| crystal | space group | case | functional | remark | result |
|---|---|---|---|---|---|
| the gas-phase dissociative ionization e⁻ + i-C3F7CN → CF3CFCN + CF3⁺ + 2 e⁻ | - | parent molecule: heptafluoroisobutyronitrile | B2GP-PLYP-D3(BJ)//ωB97X-D3(BJ) | this method's mean absolute error is over its lab check's limit | thermochemical threshold energy at 0 K 12.44 eV |
| W (tungsten) | Im-3m | free-standing [100] nanowire (d = 1.7 nm), 45 atoms per repeat | DFT-r2SCAN | - | mean change in bond length on relaxing from the ideal cut -1.2 %; largest distance between nuclei across the wire 15.7 Å |
| gas-phase reaction Rh(Me-amd)(CO)2 → Rh(CO)2 + Me-amd | - | Me-amd: N,N'-dimethylacetamidinate | r²SCAN-D4//PBE0-D3(BJ) | not checked against measurements | reaction enthalpy at 298 K 368.1 kJ/mol |
| hydroxylated rutile SnO2(110), with 4.7 terminal OH and 4.7 bridging OH per nm² | - | Cl atom (in Cl3Hf; bonded to Hf; accepting an H bond from O; one of 3 alike) of the adsorbed product of the step O-H* + HfCl4 → O-HfCl3* + HCl, coverage 0.78 per nm² | r²SCAN on r²SCAN+rVV10 geometries | the product may have lower forms | Bader charge of Cl (ground state) -0.67 e; Bader charge of Cl (with the core hole, counting its charge) 0.07 e; adsorbate's gain of Bader electrons with the core hole (which overstates the charge transfer) 0.19; range of the initial-state Cl 2p3/2 shifts over the like atoms (highest less lowest) 0.26 eV |
| gas-phase reaction BeEt2 → BeEt + Et | - | - | a collision-limit estimate on r²SCAN-D4//PBE0-D3(BJ) | not checked against measurements | log10 of an upper bound on the high-pressure rate constant in s⁻¹ (200 °C) -16.8; log10 of an upper bound on the high-pressure rate constant in s⁻¹ (300 °C) -10.5; log10 of an upper bound on the high-pressure rate constant in s⁻¹ (400 °C) -6.1 |
| [TiOCl2(OH)2]²⁻ in aqueous solution | - | distorted trigonal bipyramidal, singlet | B3LYP-D4/C-PCM with no outer waters | - | highest harmonic wavenumber 3802 cm-1 |
| gaseous FeH2(CO)4 | - | name: tetracarbonyldihydridoiron | ωB97X-D3(BJ) | - | zero-point energy 1.383 eV |
| polar orthorhombic HfO2 (space group Pca2_1) with 3.12% of the cations replaced by La and 3.12% by Nb | - | stress-free, one quasi-random Hf30LaNbO64 cell, single domain, axis 1 the long one and 3 along the polarization as counted from fluorite | DFT-HSE06 | not checked against measurements | elastic constant C11 345 GPa; elastic constant C22 410 GPa; elastic constant C33 398 GPa; elastic constant C23 132 GPa; elastic constant C13 98 GPa; elastic constant C12 134 GPa |
| gaseous TeCl(OiPr) | - | name: chloro(isopropoxo)tellurium | PBE0-D3(BJ)//ωB97X-D3(BJ) | not checked against measurements; the ion is at best metastable | adiabatic ionization energy 8.03 eV |
| electron-impact ion-pair formation from gas-phase Ir(N2) giving N2⁺ + Ir⁻ | - | - | B2GP-PLYP-D3(BJ)//ωB97X-D3(BJ) | not checked against measurements | thermochemical threshold energy at 0 K 15.16 eV |
| Mg segregant at the coincidence interface between Cu(111) and β-Si3N4(0001) | - | one solute atom per 0.50 nm², matched at 9:1 surface cells, rotated by 0°, Si3N4 strained by -0.3% and -0.3% | DFT-PBEsol | the same calculation in r2SCAN missed its lab check; an idealized interface, with no sites tried inside the Si3N4; the conductor would break within itself first; the fracture surfaces are metastable | Rice-Wang change in the work of separation per solute atom (negative if embrittling) (solute on the Cu fracture surface) -0.21 eV |
| Ir substituting for Ru in amorphous Ru37Ta37N26 | - | mean over sites | RPBE on r²SCAN geometries | not checked against measurements; a learned potential made the glass; only 2 sites gave a value; sites were chosen for an easy hop of the host's atom | barrier to hop into a neighbouring Ru vacancy 1.55 eV |
| baddeleyite (zirconia) | - | interstitial carbon, charge -1, spin 1/2, about C1 symmetry, nucleus: O with 3 Zr at 2.04 to 2.16 Å, 2.67 Å from the atom with the most spin | DFT-HSE06 | this charge is never the stable one | net p spin on the atom (in its PAW sphere) 0.024 electrons |
| CH2CC adsorbed on the Ir(211) surface | - | - | rev-vdW-DF2 | - | shortest bond from adsorbate C to surface Ir 2.04 Å; longest C-C bond length within the adsorbate 1.45 Å; C-H bond length within the adsorbate 1.09 Å |
| RhF4(ads) on RhAl(110) with Al/Rh termination | - | - | r²SCAN+rVV10//rev-vdW-DF2 | the same calculation in rev-vdW-DF2 missed its lab check | adsorption energy (negative if bound) -6.84 eV; formation energy (against Rh(s), HF(g) and H2(g)) -1.97 eV |
| gas-phase oxygen transfer MoO2(acac)2 + CO → MoO(acac)2 + CO2 | - | acac: acetylacetonate | ωB97X-D3(BJ) | - | Hirshfeld charge on the Mo in the first product 0.67 e; C-O distance (new bond in the second product) 1.16 Å; C-O Mayer bond order (new bond in the second product) 2.11; Hirshfeld charge on the C in the second product 0.35 e |
| COOH on the (110) surface of molybdenum precovered with 10.7 oxygen atoms per nm² | - | 1.12 nm² cell | rev-vdW-DF2 | the layer has a lower arrangement that the search missed | shortest bond from adsorbate O to surface Mo 2.22 Å; shortest bond from adsorbate C to surface Mo 2.14 Å; longest O-C bond length within the adsorbate 1.34 Å; O-H bond length within the adsorbate 0.99 Å |
| gaseous RuI(CO) | - | name: carbonyliodoruthenium | PBE0-D3(BJ)//ωB97X-D3(BJ) | not checked against measurements; a ground state's spin is unsure; probably a little low, as the bonds to iodine come out too short | vertical electron affinity 2.36 eV |
| SiON wet-etch step in which F⁻ cleaves the Si-N bond of the model cluster Si(OSiH3)2(NH2)-NHSiH3 in water | - | 3 further explicit waters, etchant at 1 mol/L, associative path | LC-ωPBE-D3(BJ)/SMD//B3LYP-D4 | this method missed its lab check; in ωB97M-V/SMD it lies below a neighboring minimum, so is no barrier from that side | Gibbs energy of the fourth transition state relative to the separated reactants (H transfer, 25 °C) 51.1 kJ/mol; Gibbs energy of the fifth transition state relative to the separated reactants (H transfer, 25 °C) 59.0 kJ/mol |
| formation of the [Sb(H2SiO4)(OH)2(H2O)]⁻ anion by H⁺ release from aqueous [Sb(H3SiO4)(OH)2(H2O)] | - | ligand, in any protonation state: silicate | r²SCAN-D4/SMD//B3LYP-D4 with no outer waters and a literature proton hydration energy | the same calculation in ωB97M-V/SMD missed its lab check; the method's mean absolute error on like measurements is 4.0 log units | pKa at 25 °C 11.5 |
| SiHI* → SiH* + I* on Ni/Si-terminated NiSi(111) | - | - | harmonic transition-state theory on RPBE//rev-vdW-DF2 | - | log10 of the forward rate constant in s⁻¹ (200 °C) 8.0; log10 of the forward rate constant in s⁻¹ (300 °C) 8.9; log10 of the forward rate constant in s⁻¹ (400 °C) 9.5; log10 of the backward rate constant in s⁻¹ (300 °C, per site at unit coverages) 1.1 |
| rutile-structured TiO2 | - | (101) film clamped to the lattice of WO2, space group P1, the ideal rutile cell's axes | DFT (LDA) | not checked against measurements | lattice constant a 4.620 Å; lattice constant b 4.860 Å; lattice constant c 2.886 Å; volume per formula unit 32.34 Å³; largest deviation of a cell angle from 90° 3.3 degrees |
| HfCp2Me2 adsorbed on bare Ru(0001) | - | coverage 0.99 per nm², intact | r²SCAN+rVV10 | this method missed its lab check; at best metastable, as a reacted form is lower in r2SCAN+rVV10 | adsorption energy (negative if bound) -1.96 eV |
| polar orthorhombic (Pca21) ZrO2 with Ce on 6.25% of the cation sites | - | stress-free, one quasi-random Zr30Ce2O64 cell, uniform polarization reversal through the tetragonal structure | DFT-PBEsol | not checked against measurements | switching barrier 31.5 meV per formula unit; energy of the reversed state relative to the start, with the dopants left in place 2.5 meV per formula unit; spontaneous polarization (half the charge switched along c) 51.5 μC/cm² |
| orthorhombic (oIII, Pca2_1) Hf0.5Zr0.5O2 with 1.56% of its oxygen sites left vacant without charge compensation | - | (111) film at -2% biaxial strain, one quasi-random Hf16Zr16O63 cell, single domain, axis 1 the long one and 3 along the polarization as counted from fluorite | DFT-PBEsol | not checked against measurements | piezoelectric constant e33 -2.07 C/m²; piezoelectric constant e31 -1.17 C/m²; piezoelectric constant e32 -1.67 C/m²; piezoelectric constant e15 -0.16 C/m²; piezoelectric constant e24 0.77 C/m² |
| In-Ga-Zn oxide (amorphous, 2:2:1 metal atomic ratio) | - | O atom (of a hydroxyl; neighbours Ga at 1.91 Å (which has 5 O), Zn at 2.08 Å (5 O); H at 0.971 Å; 0.97 Å from the defect) at interstitial H (charge +1; as a hydroxyl; nearest metals Ga at 2.4 Å, Zn at 2.5 Å, Ga at 2.5 Å, Ga at 2.8 Å and In at 2.9 Å), 1 eV broadening, energy scale calibrated to ZnO's measured peak | r²SCAN with a full core hole | not checked against measurements; a learned potential made the glass; includes a lasting rearrangement of the glass | peak cross-section of the O K-edge absorption (1st of 5 peaks) 1.58 Mb; peak cross-section of the O K-edge absorption (2nd of 5 peaks) 0.70 Mb; peak cross-section of the O K-edge absorption (3rd of 5 peaks) 0.63 Mb; peak cross-section of the O K-edge absorption (4th of 5 peaks) 0.71 Mb; peak cross-section of the O K-edge absorption (5th of 5 peaks) 0.50 Mb |
| low-density a-InGaZnO4 model with ρ = 5.53 g·cm⁻³ | - | O atom (bonded to 2 In, 1 Ga and 1 Zn; 3.98 Å from the defect) at interstitial H (charge -1; as a hydroxyl; nearest metals In at 2.6 Å, Ga at 2.6 Å, Ga at 3.1 Å, In at 3.3 Å and Ga at 3.4 Å) | DFT-r2SCAN | such values missed their lab check; a learned potential made the glass; metals trap two of the electrons, and in HSE06 such forms are almost never as stable as charge +1 | quadrupole coupling C_Q of ¹⁷O -2.16 MHz; field-gradient asymmetry η 0.39 |
| clean (111) surface of copper | - | surface Cu atom (bonded to 9 Cu, and to Zr of the adsorbate; 0.3 Å below the adsorbate-free surface's top heavy atom) beside intact adsorbed ZrCl4, coverage 1.14 per nm² | r²SCAN+rVV10 | - | shortest bond length Cu-Cu 2.35 Å; longest bond length Cu-Cu 2.55 Å; bond length Cu-Zr (to the adsorbate) 2.43 Å |
| 4H-silicon carbide | - | nitrogen atom occupying a carbon lattice site neighboring a fluorine atom occupying a carbon lattice site, 4H polytype, charge 0, C1 symmetry, atom: the defect's N, with 3 Si as neighbours | RPBE at r²SCAN's lattice | - | single-atom (Einstein) wavenumber (stiffest axis, with all other atoms held) 804 cm-1 |
| wz-AlN with B on 25% of all cation sites, ordered into alternate cation layers along c | - | stress-free, Al36B12N48 cell, single domain | DFT-r2SCAN | not checked against measurements | elastic constant C11 395 GPa; elastic constant C12 133 GPa; elastic constant C13 119 GPa; elastic constant C33 429 GPa; elastic constant C44 131 GPa |
| unsupported (011) nanosheet comprising 8 cationic layers of orthorhombic Pca21-HfO2 | - | polar axis c, with 2 H2O taken up on each face and 1 × (H⁺ taken off on the positive face and H⁺ added on the negative face) per 37 Å² cell | one-shot HSE06 on r²SCAN+rVV10 orbitals and geometries | not checked against measurements; rough, as the bare film leaves this phase | energy change from the bare film (per cell, taking up H2O, negative if favorable) -4.870 eV |
| silicon-I | - | substitutional boron neighboring substitutional gold, charge +1, spin 1/2, about C3v symmetry | r²SCAN on HSE06 geometries | sensitive to the k-mesh | net spin on all the Au atoms 0.12 electrons; net spin on all the B atoms 0.27 electrons; net spin on all the Si atoms 0.61 electrons |